Computed values

hydroxylated monoclinic HfO$_{2}$($\bar{1}$11), with 2.3 terminal OH and 2.3 bridging OH per nm², reaction O-H* + SnCl4 → O-SnCl3* + HCl (first ligand exchange), simulation cell of area 1.31 nm²
functional: r2SCAN+rVV10
remark: not checked against measurements
initial-state adsorption energy ΔE$_{ads}$ (negative if energetically favourable): -2.17 eV
E(separated products) − E(separated reactants): -0.88 eV
reaction energy from separated reactants to separated products at the most favorable site found: -0.97 eV
energy of the adsorbed products relative to the separated reactants, prior to desorption: -1.58 eV
desorption energy E$_{des}$ of the gaseous product: 0.69 eV

a single Bi adatom at a close-packed step of Rh(100)
functional: RPBE
remark: the same calculation in r2SCAN+rVV10 missed its lab check on barriers
E$_{a}$ for hopping on the upper terrace: 0.783 eV
edge-diffusion activation barrier at the lower step edge (hop mechanism): 0.448 eV
step-edge crossing barrier for a downward hop, referenced to the adatom at the upper edge: 1.099 eV
Schwoebel barrier for hopping over the step edge (descent saddle less terrace saddle): 0.372 eV
exchange barrier for interlayer transport down the step, measured from the upper-edge site: 1.378 eV
Schwoebel barrier for exchange at the step edge (descent saddle less terrace saddle): 0.651 eV

reaction HI* → H* + I* on Mo(110) precovered with 1.1 PhMe per nm², A = 1.75 nm²
functional: harmonic transition-state theory on RPBE//rev-vdW-DF2
log10(k$_{f}$/s⁻¹) at 200 °C: 12.5
log10(k$_{f}$/s⁻¹) at 300 °C: 12.6
log10(k$_{f}$/s⁻¹) at 400 °C: 12.7
log10(k$_{rev}$/s⁻¹) at 300 °C, per site at unit coverages: -8.2

amorphous mixed oxide of indium, gallium and zinc in the atomic proportions 2:3:1, In atom (bonded to 6 O; 3.89 Å from the defect) at an O vacancy with one H 2.9 Å away (charge -1; as H on metal; the missing O was bonded to 1 In and 2 Ga; the metals nearest to the vacant site are Ga at 1.4 Å, Ga at 1.6 Å, In at 2.2 Å, Ga at 2.8 Å and Ga at 3.5 Å)
functional: DFT-r2SCAN
remark: such values missed their lab check, which had only other elements; a learned potential made the glass; metals trap two of the electrons, and in HSE06 such forms are almost never as stable as charge +1; the sign means little, as η is near 1
QCC C_Q for In-115: 171 MHz
asymmetry η$_{Q}$ of the quadrupole coupling tensor: 0.94